DFT results

LDA predicts that BaRh6Si4 (P-6m2) has a formation energy per atom of -0.85 eV per atom.